Relaxed structures from a DFT study of a Si vacancy near the interface of HfO2 on Si(001)

They can include metastable forms and reference structures, such as a clean host or a free molecule. Learned potentials proposed many of the starting structures, and made any amorphous part.

A periodic cell (H4Hf39O90Si103, charge -1, net moment 1 μB), relaxed in HSE06:
236
Lattice="10.8885 0 0 0 10.8885 0 -0.3885 -0.5417 31.6355" pbc="T T T"
O 1.246 4.203 0.362
Si 2.494 3.156 0.606
Si 0.016 5.241 0.668
Si 5.598 10.767 0.7
Si 5.954 5.135 0.778
Si 2.332 8.463 0.761
Si 7.353 9.077 0.81
Si 7.484 3.268 0.862
Si 1.372 1.331 1.687
O 8.446 9.842 1.841
Si 9.359 4.097 1.989
Si 4.06 4.246 1.953
Si 1.144 6.873 1.958
Si 6.78 7.001 1.957
Si 3.978 9.59 1.97
Si 6.565 1.49 2.074
Si 10.768 2.584 3.123
Si 7.963 10.827 3.118
Si 2.638 0.107 3.267
Si 2.588 5.521 3.267
Si 8.102 5.581 3.331
Si 5.259 8.148 3.322
Si 5.22 2.817 3.402
Si 10.784 8.153 3.414
Si 9.418 1.235 4.5
Si 1.221 4.032 4.514
Si 6.695 4.161 4.634
Si 6.661 9.528 4.609
Si 1.268 9.597 4.619
Si 3.926 1.402 4.72
Si 3.908 6.82 4.689
Si 9.425 6.843 4.752
Si 8.056 2.669 5.873
Si 5.324 0.005 5.984
Si 10.746 -0.008 5.977
Si 2.541 2.756 6.001
Si 10.797 5.39 5.961
Si 5.302 5.462 6.012
Si 2.572 8.199 6.005
Si 8.01 8.204 6.012
Si 1.193 1.371 7.331
Si 6.692 1.366 7.317
Si 9.401 4.029 7.275
Si 1.227 6.788 7.34
Si 6.661 6.83 7.348
Si 3.959 9.533 7.338
Si 3.933 4.091 7.357
Si 9.386 9.536 7.359
Si 8.043 5.421 8.618
Si 2.575 0.003 8.65
Si 8.023 0.003 8.711
Si 5.307 2.707 8.68
Si 10.735 2.717 8.688
Si 2.585 5.448 8.724
Si 10.732 8.139 8.69
Si 5.293 8.166 8.701
Si 3.916 1.339 10.028
Si 9.39 1.368 10.05
Si 6.685 4.098 9.994
Si 9.374 6.756 10.034
Si 1.235 9.516 10.005
Si 1.205 4.064 10.059
Si 3.961 6.801 10.071
Si 6.637 9.518 10.059
Si -0.108 -0.002 11.357
Si 5.245 -0.022 11.403
Si 2.565 2.686 11.407
Si 8.036 2.764 11.363
Si 5.329 5.408 11.392
Si 10.739 5.42 11.421
Si 7.969 8.09 11.374
Si 2.579 8.168 11.383
Si 6.599 1.441 12.637
Si 9.376 9.495 12.595
Si 3.958 4.04 12.73
Si 1.258 6.781 12.733
Si 1.215 1.329 12.802
Si 9.382 4.067 12.805
Si 6.643 6.736 12.818
Si 3.897 9.495 12.802
Si 8.001 0.045 13.804
Si 10.704 8.149 13.965
Si 5.285 2.7 14.135
Si 2.659 5.418 14.09
Si 5.228 8.084 14.143
Si 2.554 -0.029 14.201
Si -0.113 2.726 14.168
Si 8.01 5.372 14.211
Si 6.693 9.594 15.142
Si 9.255 1.314 15.294
Si 9.482 6.766 15.411
Si 1.131 9.414 15.433
Si 1.324 4.095 15.502
Si 3.977 1.304 15.557
Si 6.607 4.023 15.603
Si 3.932 6.717 15.631
Si 8.111 8.333 16.422
Si 1.992 7.605 16.649
Si 10.325 10.584 16.552
Si 5.562 -0.02 16.737
Si 0.345 5.856 16.712
Si 7.692 2.286 16.769
Si 2.914 2.957 16.871
Si 5.145 5.193 17.093
O 9.175 9.475 17.185
O 6.646 1.104 17.299
O 6.965 7.636 17.293
O 4.031 4.01 17.541
O 5.011 9.887 17.942
O 10.578 0.402 18.013
H 8.388 2.82 17.963
H 2.186 8.029 18.052
O 2.331 2.306 18.245
O -0.023 5.394 18.21
O 5.728 5.742 18.519
Hf 5.983 7.969 19.021
Hf 9.218 10.211 19.302
Hf 0.994 1.382 19.441
O 7.727 8.934 19.375
O 1.688 10.287 19.512
O 3.924 7.88 19.562
Hf 3.694 9.989 19.694
O 10.562 2.814 19.76
O 8.562 6.104 19.82
O 8.065 0.871 19.883
O 4.332 1.052 19.913
O 5.972 2.993 20.038
Hf 10.101 4.827 19.953
Hf 3.939 3.154 20.221
O 10.117 8.723 20.279
O 2.491 4.549 20.476
Hf 6.832 4.926 20.458
O 5.509 9.723 20.606
O 10.486 0.357 20.742
O 8.501 3.744 20.662
O 6.521 7.094 20.732
Hf 6.231 0.89 20.775
O 2.091 1.967 21.037
O 4.818 5.039 21.056
Hf 3.356 6.612 21.136
Hf 8.383 7.829 21.155
Hf 9.205 1.973 21.377
Hf 0.87 9.556 21.441
O 0.344 5.267 21.511
O 1.535 7.621 21.56
O 2.963 10.038 21.603
O 7.674 9.825 21.841
O 7.304 1.896 22.206
O 4.051 2.85 22.232
Hf 1.651 3.8 22.263
O 4.429 7.667 22.327
O 9.136 6.328 22.388
O -0.227 2.82 22.524
O 6.892 4.882 22.509
O 5.221 0.429 22.645
Hf 3.164 0.822 22.748
O 10.227 8.714 22.826
Hf 5.723 9.101 22.762
O 3.041 5.423 22.914
Hf 0.158 6.749 22.979
O 1.113 -0.208 23.166
Hf 4.997 4.503 23.23
O 7.434 7.935 23.235
O 9.276 0.734 23.327
O 2.038 2.258 23.65
Hf 8.654 9.742 23.688
Hf 0.216 1.465 24.05
O 0.867 5.023 24.026
Hf 7.833 5.983 23.997
Hf 6.736 1.446 24.107
O 1.632 7.709 24.334
O 6.755 10.326 24.344
O 3.268 -0.253 24.519
O 5.885 3.188 24.45
O 5.718 5.987 24.49
O 9.919 6.613 24.81
O 4.983 8.606 24.77
Hf 2.616 5.971 24.922
O 3.649 4.227 25.069
O 8.547 4.383 25.175
Hf 1.645 9.534 25.302
O 0.269 2.823 25.524
O 0.627 0.331 25.719
O 5.152 1.254 25.681
O 8.012 1.509 25.705
Hf 10.513 4.75 25.74
O 8.888 9.558 25.675
O 7.635 6.978 25.835
Hf 4.67 10.227 26.003
Hf 5.674 7.243 26.096
Hf 4.416 2.985 26.377
O 1.402 5.62 26.496
O 3.676 6.774 26.48
Hf 9.384 7.707 26.55
O 0.328 8.62 26.727
Hf 7.797 3.298 26.848
O 3 9.418 26.785
O 5.939 4.216 26.878
O 6.229 9.193 26.996
Hf 8.007 -0.107 27.216
Hf 0.495 1.751 27.34
O 2.532 2.659 27.313
O 9.778 3.343 27.333
O 9.9 5.929 27.484
O 9.787 0.45 27.887
O 7.091 1.722 27.939
O 4.417 0.259 28.073
Hf 2.298 6.597 28.068
O 6.169 6.739 28.163
O 8.866 8.808 28.199
O 1.381 0.131 28.342
Hf -0.076 9.639 28.612
O 4.746 2.952 28.749
O 7.828 4.317 28.725
O 3.678 5.282 28.717
Hf 5.834 4.871 28.883
O 1.682 8.34 28.937
Hf 10.108 4.556 29.008
O 7.029 -0.395 29.056
O 0.545 2.899 29.072
Hf 2.526 3.575 29.136
O 1.197 5.287 29.137
Hf 6.493 8.535 29.122
Hf 3.063 9.89 29.05
Hf 5.672 1.137 29.28
O 4.571 8.617 29.406
O -0.262 9.788 30.582
O 2.331 -0.527 30.839
O 2.826 2.522 30.787
O 5.513 4.928 30.827
O 5.022 0.124 30.896
O 9.81 5.076 30.901
O 7.347 8.199 30.91
H 7.3 2.335 31.037
H 2.6 7.263 31.232
Si 0.968 9.931 31.626

A periodic cell (H4Hf39O90Si103, charge -2), relaxed in HSE06:
236
Lattice="10.8885 0 0 0 10.8885 0 -0.3885 -0.5417 31.6355" pbc="T T T"
Si 1.315 10.458 0.033
O 1.246 4.224 0.366
Si 2.482 3.164 0.621
Si 0.022 5.271 0.697
Si 5.518 10.737 0.676
Si 5.939 5.14 0.79
Si 2.265 8.428 0.796
Si 7.287 9.069 0.771
Si 7.45 3.257 0.856
Si 1.358 1.327 1.704
O 8.371 9.925 1.706
Si 6.519 1.464 2.037
Si 9.341 4.093 1.973
Si 4.038 4.264 1.968
Si 6.781 7.002 1.966
Si 3.926 9.569 1.978
Si 1.043 6.918 2.059
Si 10.749 2.583 3.122
Si 7.958 10.816 3.067
Si 10.535 8.374 3.238
Si 2.592 0.071 3.297
Si 2.551 5.539 3.267
Si 8.122 5.591 3.347
Si 5.244 8.139 3.319
Si 5.205 2.809 3.39
Si 9.405 1.208 4.478
Si 1.219 4.019 4.516
Si 6.702 4.146 4.618
Si 1.21 9.492 4.58
Si 6.68 9.508 4.583
Si 3.92 1.377 4.707
Si 3.904 6.802 4.692
Si 9.51 6.881 4.7
Si 10.751 -0.047 5.943
Si 8.06 2.654 5.859
Si 10.788 5.384 5.946
Si 5.335 -0.016 5.963
Si 2.539 2.731 5.992
Si 5.305 5.441 6.002
Si 2.568 8.192 5.995
Si 8.029 8.163 5.977
Si 1.181 1.344 7.31
Si 6.692 1.351 7.302
Si 9.405 4.018 7.263
Si 3.93 4.074 7.346
Si 1.232 6.77 7.328
Si 6.667 6.817 7.33
Si 3.964 9.516 7.323
Si 9.378 9.519 7.335
Si 2.576 -0.012 8.633
Si 8.044 5.408 8.606
Si 8.023 -0.014 8.696
Si 5.307 2.691 8.669
Si 10.734 2.698 8.673
Si 2.586 5.434 8.716
Si 10.731 8.127 8.671
Si 5.299 8.153 8.687
Si 3.916 1.323 10.016
Si 9.392 1.351 10.039
Si 1.206 4.046 10.047
Si 6.687 4.084 9.983
Si 9.376 6.744 10.021
Si 1.236 9.501 9.99
Si 6.64 9.503 10.05
Si 3.966 6.787 10.059
Si -0.105 -0.017 11.347
Si 5.247 -0.035 11.393
Si 2.567 2.673 11.398
Si 8.038 2.75 11.353
Si 5.333 5.396 11.384
Si 10.742 5.407 11.41
Si 7.974 8.079 11.366
Si 2.582 8.156 11.372
Si 6.601 1.428 12.629
Si 9.38 9.483 12.589
Si 3.96 4.028 12.722
Si 1.26 6.77 12.723
Si 1.218 1.316 12.795
Si 9.384 4.056 12.796
Si 6.647 6.725 12.81
Si 3.898 9.483 12.795
Si 8.005 0.034 13.798
Si 10.709 8.139 13.96
Si 5.288 2.69 14.129
Si 2.661 5.408 14.081
Si 5.233 8.074 14.137
Si 2.557 -0.04 14.197
Si -0.109 2.716 14.161
Si 8.014 5.363 14.205
Si 6.697 9.584 15.139
Si 9.259 1.304 15.289
Si 9.486 6.758 15.408
Si 1.134 9.405 15.433
Si 1.327 4.087 15.498
Si 3.98 1.295 15.554
Si 6.609 4.015 15.599
Si 3.935 6.707 15.624
Si 8.119 8.328 16.42
Si 1.996 7.595 16.646
Si 10.329 10.578 16.553
Si 5.567 -0.027 16.734
Si 0.347 5.847 16.71
Si 7.697 2.278 16.762
Si 2.918 2.951 16.866
Si 5.148 5.187 17.09
O 9.179 9.47 17.189
O 6.653 1.096 17.299
O 6.975 7.631 17.297
O 4.034 4.004 17.543
O 5.019 9.883 17.947
O 10.581 0.399 18.016
H 8.394 2.81 17.956
H 2.195 8.013 18.051
O 2.329 2.306 18.241
O -0.019 5.392 18.213
O 5.729 5.741 18.517
Hf 5.987 7.971 19.016
Hf 9.218 10.216 19.306
Hf 0.997 1.387 19.442
O 7.728 8.938 19.375
O 1.695 10.294 19.517
O 3.929 7.888 19.567
Hf 3.702 9.997 19.7
O 10.565 2.818 19.762
O 8.569 6.107 19.826
O 8.069 0.88 19.887
O 4.338 1.062 19.911
O 5.977 2.999 20.048
Hf 10.108 4.832 19.959
Hf 3.941 3.164 20.224
O 10.118 8.73 20.287
O 2.495 4.561 20.478
Hf 6.838 4.932 20.463
O 5.516 9.736 20.614
O 10.49 0.363 20.745
O 8.507 3.75 20.669
O 6.525 7.098 20.727
Hf 6.236 0.903 20.781
O 2.095 1.978 21.036
O 4.823 5.048 21.059
Hf 3.363 6.624 21.143
Hf 8.383 7.836 21.159
Hf 9.213 1.978 21.384
Hf 0.875 9.567 21.449
O 0.35 5.277 21.518
O 1.542 7.631 21.563
O 2.969 10.047 21.608
O 7.691 9.833 21.837
O 7.313 1.901 22.214
O 4.047 2.866 22.235
Hf 1.66 3.812 22.27
O 4.44 7.676 22.331
O 9.145 6.342 22.395
O -0.22 2.832 22.527
O 6.9 4.895 22.511
O 5.223 0.445 22.647
Hf 3.166 0.834 22.756
O 10.244 8.728 22.838
Hf 5.729 9.117 22.769
O 3.045 5.436 22.921
Hf 0.169 6.76 22.989
O 1.118 -0.184 23.164
Hf 5.002 4.518 23.236
O 7.438 7.945 23.231
O 9.287 0.746 23.334
O 2.043 2.275 23.657
Hf 8.664 9.754 23.691
O 0.874 5.036 24.038
Hf 7.846 5.994 24.005
Hf 0.222 1.484 24.063
Hf 6.746 1.458 24.122
O 1.643 7.722 24.335
O 6.767 10.338 24.329
O 5.884 3.196 24.441
O 3.271 -0.232 24.523
O 5.73 5.999 24.493
O 9.928 6.628 24.817
O 4.986 8.628 24.769
Hf 2.622 5.986 24.938
O 3.659 4.244 25.082
O 8.555 4.399 25.191
Hf 1.644 9.547 25.313
O 0.278 2.845 25.534
O 0.637 0.353 25.727
O 5.16 1.267 25.691
O 8.016 1.522 25.717
O 8.889 9.58 25.678
Hf 10.522 4.774 25.762
O 7.646 7.006 25.827
Hf 4.66 10.242 26.019
Hf 5.684 7.261 26.092
Hf 4.423 2.997 26.394
O 1.414 5.656 26.515
O 3.69 6.796 26.482
Hf 9.392 7.731 26.561
O 0.33 8.643 26.72
O 2.992 9.437 26.787
Hf 7.813 3.306 26.875
O 5.955 4.214 26.885
O 6.225 9.204 26.993
Hf 8.022 -0.101 27.244
O 2.542 2.679 27.327
O 9.796 3.37 27.346
Hf 0.507 1.774 27.356
O 9.903 5.955 27.497
O 9.798 0.479 27.897
O 7.105 1.726 27.962
O 4.421 0.271 28.079
Hf 2.333 6.638 28.092
O 6.187 6.74 28.147
O 8.881 8.846 28.194
O 1.394 0.157 28.358
Hf -0.064 9.658 28.635
O 7.839 4.327 28.737
O 3.698 5.296 28.716
O 4.756 2.959 28.757
Hf 5.845 4.878 28.899
O 1.67 8.376 28.943
Hf 10.13 4.587 29.032
O 7.014 -0.4 29.066
O 0.558 2.928 29.082
O 1.219 5.319 29.141
Hf 6.428 8.536 29.113
Hf 3.063 9.931 29.108
Hf 2.536 3.598 29.156
Hf 5.675 1.143 29.298
O 4.495 8.544 29.335
O -0.286 9.799 30.59
O 4.925 0.039 30.826
O 2.821 2.532 30.795
O 5.508 4.936 30.831
O 9.83 5.106 30.911
O 7.279 8.164 30.872
O 2.289 10.355 30.874
H 7.229 2.334 31.012
H 2.534 7.25 31.252

A periodic cell (H4Hf39O90Si103), relaxed in HSE06:
236
Lattice="10.8885 0 0 0 10.8885 0 -0.3885 -0.5417 31.6355" pbc="T T T"
O 1.228 4.176 0.304
Si 5.935 0.204 0.412
Si 0.27 10.107 0.431
Si 2.383 3.028 0.59
O 9.613 9.518 0.558
Si 10.871 5.192 0.698
O 4.552 10.273 0.655
Si 6.055 5.144 0.826
Si 1.978 8.45 0.826
Si 7.593 3.28 0.951
Si 8.161 9.298 1.286
Si 1.16 1.208 1.724
Si 4.029 4.19 1.903
Si 3.785 9.475 1.902
Si 7.003 7.076 1.974
Si 9.395 4.103 2.113
Si 0.969 6.817 2.088
Si 6.686 1.487 2.156
Si 10.75 2.562 3.228
Si 2.551 5.472 3.244
Si 5.276 8.135 3.212
Si 7.974 10.752 3.212
Si 2.533 0.02 3.276
Si 10.454 8.258 3.32
Si 5.184 2.764 3.375
Si 8.13 5.572 3.441
Si 9.405 1.185 4.575
Si 1.23 4.001 4.571
Si 6.668 4.103 4.635
Si 3.934 6.775 4.621
Si 1.171 9.437 4.587
Si 6.595 9.489 4.63
Si 3.872 1.346 4.69
Si 9.454 6.836 4.839
Si 8.031 2.632 5.905
Si 10.757 -0.087 5.994
Si 5.274 -0.028 5.995
Si 2.539 2.704 6.027
Si 10.791 5.348 6.013
Si 5.29 5.423 6.004
Si 2.574 8.139 5.963
Si 7.968 8.162 6.038
Si 1.179 1.319 7.348
Si 6.657 1.329 7.332
Si 9.383 3.989 7.305
Si 3.921 9.483 7.337
Si 3.924 4.06 7.368
Si 1.242 6.751 7.351
Si 6.63 6.789 7.37
Si 9.354 9.502 7.374
Si 8.026 5.389 8.64
Si 2.558 -0.042 8.671
Si 8.002 -0.025 8.727
Si 5.294 2.682 8.7
Si 10.719 2.672 8.706
Si 2.579 5.414 8.746
Si 5.264 8.133 8.714
Si 10.723 8.107 8.689
Si 3.902 1.307 10.04
Si 6.674 4.066 10.021
Si 9.369 6.727 10.043
Si 1.213 9.48 10.027
Si 9.373 1.336 10.073
Si 1.193 4.029 10.074
Si 3.947 6.769 10.098
Si 6.618 9.486 10.069
Si -0.122 -0.03 11.38
Si 5.239 -0.041 11.416
Si 2.557 2.659 11.425
Si 8.03 2.739 11.391
Si 5.319 5.38 11.419
Si 10.731 5.394 11.436
Si 2.564 8.138 11.409
Si 7.96 8.062 11.382
Si 9.358 9.47 12.61
Si 6.589 1.422 12.664
Si 1.207 1.309 12.821
Si 3.948 4.012 12.76
Si 9.375 4.052 12.828
Si 1.249 6.748 12.76
Si 6.638 6.711 12.836
Si 3.892 9.479 12.813
Si 7.987 0.02 13.825
Si 10.694 8.132 13.974
Si 2.651 5.384 14.128
Si 2.563 -0.036 14.215
Si -0.115 2.714 14.187
Si 5.291 2.692 14.175
Si 8 5.353 14.24
Si 5.221 8.066 14.152
Si 6.678 9.569 15.17
Si 9.235 1.316 15.298
Si 9.477 6.754 15.425
Si 1.135 9.405 15.426
Si 3.986 1.291 15.592
Si 1.318 4.058 15.555
Si 3.928 6.713 15.648
Si 6.603 4.022 15.666
Si 8.127 8.335 16.437
Si 10.355 -0.276 16.526
Si 0.34 5.849 16.717
Si 1.982 7.601 16.655
Si 5.566 -0.042 16.776
Si 7.688 2.266 16.806
Si 2.946 2.949 16.92
Si 5.135 5.226 17.143
O 9.202 9.496 17.19
O 6.666 1.061 17.349
O 7.024 7.685 17.401
O 4.01 4.057 17.587
O 10.628 0.441 17.999
H 8.419 2.778 17.991
O 5.014 9.873 18.025
H 2.156 8.035 18.059
O -0.046 5.412 18.234
O 2.464 2.247 18.331
O 5.678 5.851 18.583
Hf 5.96 7.971 19.063
Hf 9.273 10.207 19.235
Hf 1.028 1.386 19.457
O 7.704 9.013 19.466
O 1.675 10.275 19.507
O 3.841 7.827 19.609
O 5.963 3.259 19.741
Hf 3.64 9.941 19.704
O 10.609 2.834 19.826
O 8.514 6.168 19.839
O 8.114 0.833 19.901
Hf 10.057 4.837 19.936
O 4.499 0.948 20.132
Hf 4.075 3.104 20.237
O 10.148 8.707 20.192
O 2.522 4.45 20.481
Hf 6.784 4.956 20.473
O 5.414 9.498 20.637
O 8.473 3.759 20.655
O 10.51 0.35 20.751
Hf 6.371 0.456 20.887
O 6.498 7.205 20.927
O 2.189 1.925 21.059
Hf 3.21 6.462 21.067
Hf 8.469 7.822 21.142
O 4.801 5.03 21.154
Hf 9.172 1.982 21.345
Hf 0.83 9.526 21.442
O 0.342 5.238 21.479
O 1.454 7.583 21.573
O 2.88 10.08 21.633
O 7.562 9.839 21.91
O 7.216 1.86 22.122
Hf 1.579 3.715 22.221
O 4.356 2.708 22.285
O 9.091 6.254 22.396
O 4.194 7.487 22.373
O -0.264 2.768 22.545
O 6.874 4.845 22.546
Hf 5.645 8.707 22.624
Hf 3.372 0.847 22.72
O 10.034 8.616 22.679
O 5.363 0.081 22.763
O 2.982 5.238 22.921
Hf 0.113 6.682 22.995
O 9.199 0.709 23.272
Hf 5.001 4.455 23.309
O 0.824 10.392 23.326
O 7.461 7.966 23.353
O 2.02 2.112 23.569
Hf 8.644 9.709 23.681
Hf 0.186 1.383 24.039
O 0.791 4.966 24.008
Hf 7.776 5.993 23.999
Hf 6.728 1.562 24.056
O 1.567 7.594 24.342
O 3.155 10.443 24.336
O 5.653 6.054 24.456
O 6.235 3.356 24.675
O 5.122 8.608 24.673
O 9.883 6.664 24.84
O 6.835 -0.275 24.924
Hf 2.589 5.825 24.922
O 4.768 1.416 24.98
O 3.702 4.118 25.086
O 8.558 4.479 25.125
Hf 1.55 9.477 25.163
O 0.246 2.804 25.465
O 8.24 1.732 25.562
O 8.976 9.513 25.649
Hf 4.73 10.369 25.62
Hf 10.477 4.719 25.746
O 0.682 0.334 25.753
O 7.552 6.912 25.958
Hf 5.589 7.243 26.142
Hf 4.412 2.833 26.492
O 1.366 5.517 26.477
O 3.619 6.706 26.474
O 3.093 9.331 26.546
Hf 7.592 3.481 26.647
Hf 9.339 7.635 26.61
Hf 7.923 0.095 26.763
O 5.718 4.435 26.909
O 0.291 8.602 26.857
O 6.125 9.2 26.991
O 6.461 1.825 27.219
Hf 0.407 1.824 27.276
O 2.43 2.727 27.342
O 9.661 3.344 27.263
O 4.202 0.582 27.451
O 9.866 5.899 27.5
O 9.714 0.467 27.73
Hf 2.217 6.486 28.08
O 8.74 8.69 28.318
O 1.365 0.164 28.358
O 5.974 6.971 28.394
Hf 3.002 9.924 28.414
Hf -0.235 9.758 28.548
O 7.693 4.303 28.611
O 7.185 -0.063 28.719
O 4.653 2.954 28.769
Hf 5.724 4.945 28.923
O 3.575 5.276 28.851
O 1.993 8.306 28.893
Hf 6.595 8.859 28.939
Hf 5.496 1.049 28.971
Hf 9.985 4.485 29.022
O 0.409 2.852 29.059
O 1.071 5.229 29.138
Hf 2.407 3.521 29.208
O 4.819 9.742 29.3
O -0.108 9.887 30.463
O 2.648 2.287 30.734
O 5.374 0.789 30.902
O 5.566 4.925 30.863
O 9.729 4.986 30.916
H 2.078 7.407 31.147
H 7.569 2.391 31.172
O 6.72 9.374 31.63
